Calculated properties

bare ZnO(10-10) in the wurtzite structure, ordered monolayer of the sulfonic acid C8H18O3S (R-SO3H → RSO3* + H*, R = octyl, H* on a surface anion), 2.98 molecules per square nanometre, with 1 in the computational cell
functional: rev-vdW-DF2
remark: this kind of calculation missed its lab check; such changes were mostly too negative
vacuum level shift ΔE_vac on coating, excluding band bending: 0.11 eV

(111) face of bare gold, ordered monolayer of the alcohol C4H10O (R-OH → RO* + ½ H2, R = butyl), 3.92 molecules per square nanometre, with 2 in the computational cell
functional: optB88-vdW on rev-vdW-DF2 geometries
remark: this kind of calculation missed its lab check; such changes were mostly too negative; noisy by about 0.05 eV; without the herringbone reconstruction
Φ_coated − Φ_uncoated: -0.97 eV

unmodified AlN (10-10) surface, ordered monolayer of the carboxylic acid C3H6O2 (R-COOH → RCOO* + H*, R = ethyl, H* on a surface anion), 4.32 molecules per square nanometre, with 2 in the computational cell
functional: r²SCAN+rVV10 on rev-vdW-DF2 geometries
remark: this kind of calculation missed its lab check; such changes were mostly too negative
vacuum level shift ΔE_vac on coating, excluding band bending: -0.88 eV

(111) face of bare platinum, ordered monolayer of the amine C8H19N (R-NH2 → RNH2*, R = octyl), 4.28 molecules per square nanometre, with 2 in the computational cell
functional: BEEF-vdW on rev-vdW-DF2 geometries
remark: this kind of calculation missed its lab check; such changes were mostly too negative
Φ_coated − Φ_uncoated: -3.30 eV

(111) face of bare rhodium, ordered monolayer of the alkyne C10H18 (R-C≡CH → RCC* + ½ H2, R = octyl), 4.02 molecules per square nanometre, with 1 in the computational cell
functional: r²SCAN+rVV10 on rev-vdW-DF2 geometries
remark: this kind of calculation missed its lab check; such changes were mostly too negative
Φ_coated − Φ_uncoated: -1.45 eV

(111) face of bare nickel, ordered monolayer of the thiol C6H6S (R-SH → RS* + ½ H2, R = phenyl), 3.21 molecules per square nanometre, with 1 in the computational cell
functional: optB88-vdW on rev-vdW-DF2 geometries
remark: this kind of calculation missed its lab check; such changes were mostly too negative; noisy by about 0.05 eV; a ring has leant over, and binds through its carbons
Φ_coated − Φ_uncoated: -1.54 eV

(111) face of bare aluminum, ordered monolayer of the phosphonic acid C11H25O4P (R-PO(OH)2 → RPO3H* + ½ H2, R = 11-hydroxyundecyl), 4.15 molecules per square nanometre, with 2 in the computational cell
functional: rev-vdW-DF2
remark: this kind of calculation missed its lab check; such changes were mostly too negative; a thicker slab binds a little more weakly
Φ_coated − Φ_uncoated: -1.87 eV